Simulation summary

Formula, Space group, System, Functional, Calculated widest gap near the Fermi level [eV], Calculated gap between filled and empty levels [eV]
tetragonal Hf1 N2 Zn1, "I-42d, no. 122", "carbon-for-nitrogen substitution (C_N), 1/16 substitution", PBEsol, 1.452, 0.032